Computed values

formula & space group & system & theory & remark & result \\
\hline
rhombohedral Bi2S3 & #166 & freestanding sheet, number of layers: 1 & r2SCAN+D3(BJ) & - & cleavage energy 0.30 J/m^2 \\
orthorhombic WIrO5 & #38 & neutral Ir(W) defect, 28-atom host supercell, chemical potentials taken from the elemental phases & PBEsol & - & E_f 5.29 eV \\
rhombohedral ScInO3 & #161 & - & MACE-MPA-0 (machine-learned potential) & without LO-TO splitting & maximum zone-center phonon frequency (no LO-TO splitting) 606 1/cm \\
rhombohedral Ge2S3Se & #166 & - & r2SCAN & - & bulk modulus B 57 GPa \\